First-principles data

formula, space group, system, method, mean NN distance [Å], geometric slab thickness excluding atomic radii [Å], minimum interatomic distance [Å]
TiSiC2, P3m1, "(11-20) surface, 6.5 Å film", PBEsol, 1.865, 5.100, 1.794
orthorhombic ordered PdSi0.5Ge0.5(010), "Pmc21, no. 26", 18.5 Å thick layer, PBEsol, 2.440, 17.19, 2.359
rhombohedral ordered PbS0.5Se0.5(11-20), "R-3m, no. 166", 6.5 Å thick layer, PBE, 2.929, 4.306, 2.880
tetragonal WGeSi(110), "P4/mmm, no. 123", 6.9 Å thick layer, PBEsol, 2.545, 4.880, 2.477